A Zn atom (bonded to 4 O; 3.82 Å from the defect) at an O vacancy (charge +2; the missing O was bonded to 2 In and 2 Zn; nearest metals In at 2.4 Å, In at 2.5 Å, Zn at 2.6 Å, Zn at 2.6 Å and Zn at 3.4 Å) in In-Zn-O in the amorphous phase (In:Zn at. ratio 1:5) was studied in r2SCAN meta-GGA (remark: such values missed their lab check; a learned potential made the glass), where its ⁶⁷Zn quadrupole coupling C_Q (eQV_zz/h) equals 12.0 MHz and its EFG asymmetry parameter η equals 0.28. A Zn atom (neighbours O at 1.97 and 2.02 Å; H at 1.67 Å; nearest metal Ga at 2.70 Å; 1.67 Å from the defect) at an O vacancy with one H 2.5 Å away (charge -1; as H on metal; the missing O was bonded to 1 Ga and 3 Zn; the metals nearest to the vacant site are Ga at 1.6 Å, Zn at 1.6 Å, Zn at 1.7 Å, Zn at 2.5 Å and Ga at 3.2 Å) in Ga-Zn-O in the amorphous phase (Ga:Zn at. ratio 1:5) was studied in LAK on r2SCAN geometries (remark: such values missed their lab check; a learned potential made the glass; metals trap two of the electrons, and in HSE06 such forms are almost never as stable as charge +1), where its ⁶⁷Zn quadrupole coupling C_Q (eQV_zz/h) equals 12.9 MHz and its EFG asymmetry parameter η equals 0.69. Within r2SCAN meta-GGA, a Zn atom (bonded to 4 O at 1.88 to 2.02 Å) in In-Zn-O in the amorphous phase (In:Zn at. ratio 1:3) (defect-free, melt-quenched sample 6) (remark: such values missed their lab check; a learned potential made the glass) is found to have a ⁶⁷Zn quadrupole coupling C_Q (eQV_zz/h) of 25.9 MHz and an EFG asymmetry parameter η of 0.54. Within HSE06 on r2SCAN geometries, a Zn atom (bonded to 4 O at 1.92 to 1.96 Å) in Ga-Zn-O in the amorphous phase (Ga:Zn at. ratio 2:1) (defect-free, melt-quenched sample 7) (remark: such values missed their lab check; a learned potential made the glass) is found to have a ⁶⁷Zn quadrupole coupling C_Q (eQV_zz/h) of 24.9 MHz. Within HSE06 on r2SCAN geometries, a Zn atom (bonded to 4 O; 3.32 Å from the defect) at interstitial H (charge +1; as a hydroxyl; nearest metals Zn at 2.3 Å, Ga at 2.5 Å, Ga at 2.6 Å, In at 2.6 Å and In at 2.9 Å) in amorphous In-Ga-Zn-O (In:Ga:Zn = 2:1:3) (remark: such values missed their lab check; a learned potential made the glass; the sign means little, as η is near 1) is found to have a ⁶⁷Zn quadrupole coupling C_Q (eQV_zz/h) of 20.3 MHz. Within LAK on r2SCAN geometries, a Zn atom (bonded to 3 O and 1 H; to 4 O without the defect; 1.65 Å from the defect) at an O vacancy with one H 2.9 Å away (charge -1; as H on metal; the missing O was bonded to 1 Ga and 2 Zn; the metals nearest to the vacant site are Ga at 1.5 Å, Zn at 1.7 Å, Zn at 1.8 Å, Zn at 2.7 Å and Ga at 3.3 Å) in amorphous In-Ga-Zn oxide (In:Ga:Zn = 1:3:6) (remark: such values missed their lab check; a learned potential made the glass; metals trap two of the electrons, and in HSE06 such forms are almost never as stable as charge +1) is found to have a ⁶⁷Zn quadrupole coupling C_Q (eQV_zz/h) of 19.1 MHz. A Zn atom (bonded to 4 O at 1.92 to 1.99 Å) in amorphous Ga-Zn oxide (Ga:Zn = 1:1) (defect-free, quenched sample 5) was studied in HSE06 on r2SCAN geometries (remark: such values missed their lab check; a learned potential made the glass), where its ⁶⁷Zn quadrupole coupling C_Q (eQV_zz/h) equals 20.5 MHz. A Zn atom (bonded to 3 O; to 4 O without the defect; 1.86 Å from the defect) at an O vacancy (charge 0; the missing O was bonded to 1 Ga and 3 Zn; nearest metals Zn at 1.7 Å, Zn at 1.8 Å, Zn at 1.9 Å, Ga at 3.0 Å and Zn at 3.2 Å) in Ga-Zn-O in the amorphous phase (Ga:Zn at. ratio 1:2) was studied in HSE06 on r2SCAN geometries (remark: such values missed their lab check; a learned potential made the glass; includes a lasting rearrangement of the glass), where its ⁶⁷Zn quadrupole coupling C_Q (eQV_zz/h) equals 13.2 MHz. Within r2SCAN meta-GGA, a Zn atom (bonded to 4 O; 2.32 Å from the defect) at two interstitial H from a split H2 (charge 0; as one H on metal and a hydroxyl; the metals nearest to either H are Zn at 1.7 Å, Zn at 1.7 Å, Zn at 2.3 Å, Ga at 2.4 Å and Ga at 2.6 Å) in amorphous InGaZnO4 with a low mass density of 5.53 g cm⁻³ (remark: such values missed their lab check; a learned potential made the glass) is found to have a ⁶⁷Zn quadrupole coupling C_Q (eQV_zz/h) of -28.9 MHz and an EFG asymmetry parameter η of 0.36. A Zn atom (bonded to 4 O; 3.94 Å from the defect) at an O vacancy holding one H (charge +1; as H on metal; the missing O was bonded to 1 In, 1 Ga and 1 Zn; nearest metals Ga at 1.7 Å, Zn at 1.8 Å, In at 2.3 Å, Zn at 3.4 Å and In at 3.5 Å) in amorphous In-Ga-Zn-O (In:Ga:Zn = 5:1:3) was studied in HSE06 on r2SCAN geometries (remark: such values missed their lab check; a learned potential made the glass), where its ⁶⁷Zn quadrupole coupling C_Q (eQV_zz/h) equals -23.4 MHz. Within LAK on r2SCAN geometries, a Zn atom (neighbours O at 1.92, 1.92 and 1.94 Å; nearest metal Zn at 2.86 Å; 2.52 Å from the defect) at an O vacancy (charge +2; the missing O was bonded to 1 In and 3 Zn; nearest metals Zn at 2.0 Å, Zn at 2.1 Å, Zn at 2.5 Å, In at 2.8 Å and In at 2.9 Å) in In-Zn-O in the amorphous phase (In:Zn at. ratio 1:2) (remark: such values missed their lab check; a learned potential made the glass; includes a lasting rearrangement of the glass) is found to have a ⁶⁷Zn quadrupole coupling C_Q (eQV_zz/h) of 47.6 MHz and an EFG asymmetry parameter η of 0.34. Within r2SCAN meta-GGA, a Zn atom (bonded to 4 O; to 5 O without the defect; 3.76 Å from the defect) at an O vacancy holding one H (charge -1; as H on metal; the missing O was bonded to 4 Zn; nearest metals Zn at 1.8 Å, Zn at 1.9 Å, Zn at 2.1 Å, Zn at 2.1 Å and Ga at 3.5 Å) in amorphous In-Ga-Zn oxide (In:Ga:Zn = 5:1:6) (remark: such values missed their lab check; a learned potential made the glass; it may ionize in a larger cell; metals trap two of the electrons, and in HSE06 such forms are almost never as stable as charge +1) is found to have a ⁶⁷Zn quadrupole coupling C_Q (eQV_zz/h) of -18.1 MHz and an EFG asymmetry parameter η of 0.57. Within HSE06 on r2SCAN geometries, a Zn atom (bonded to 4 O; 2.79 Å from the defect) at interstitial H (charge -1; as a hydroxyl; nearest metals Zn at 2.4 Å, Zn at 2.5 Å, Zn at 2.8 Å, Zn at 2.8 Å and Zn at 2.8 Å) in In-Zn-O in the amorphous phase (In:Zn at. ratio 1:1) (remark: such values missed their lab check; a learned potential made the glass; it may ionize in a larger cell; metals trap two of the electrons, and in HSE06 such forms are almost never as stable as charge +1) is found to have a ⁶⁷Zn quadrupole coupling C_Q (eQV_zz/h) of -17.0 MHz. A Zn atom (bonded to 5 O; 3.80 Å from the defect) at interstitial H (charge -1; as a hydroxyl; nearest metals Zn at 2.5 Å, Zn at 2.7 Å, Zn at 2.8 Å, Zn at 2.8 Å and Ga at 3.0 Å) in amorphous In-Ga-Zn-O (In:Ga:Zn = 1:1:4) was studied in LAK on r2SCAN geometries (remark: such values missed their lab check; a learned potential made the glass; metals trap two of the electrons, and in HSE06 such forms are almost never as stable as charge +1), where its ⁶⁷Zn quadrupole coupling C_Q (eQV_zz/h) equals 27.7 MHz. Within LAK on r2SCAN geometries, a Zn atom (bonded to 4 O; 3.38 Å from the defect) at an O vacancy holding one H (charge +1; as H on metal; the missing O was bonded to 1 Ga and 2 Zn; nearest metals Ga at 1.9 Å, Zn at 1.9 Å, Zn at 2.5 Å, Ga at 3.3 Å and Zn at 3.4 Å) in amorphous In-Ga-Zn-O (In:Ga:Zn = 1:1:2) (remark: such values missed their lab check; a learned potential made the glass) is found to have a ⁶⁷Zn quadrupole coupling C_Q (eQV_zz/h) of 34.1 MHz. A Zn atom (neighbours O at 1.90, 1.97, 2.10 and 2.16 Å; nearest metal Zn at 2.74 Å; 2.33 Å from the defect) at an O vacancy (charge +2; the missing O was bonded to 2 In and 1 Zn; nearest metals Zn at 2.3 Å, In at 2.5 Å, In at 2.9 Å, Zn at 3.2 Å and In at 3.2 Å) in In-Zn-O in the amorphous phase (In:Zn at. ratio 5:1) was studied in HSE06 on r2SCAN geometries (remark: such values missed their lab check; a learned potential made the glass), where its ⁶⁷Zn quadrupole coupling C_Q (eQV_zz/h) equals 40.6 MHz and its EFG asymmetry parameter η equals 0.78.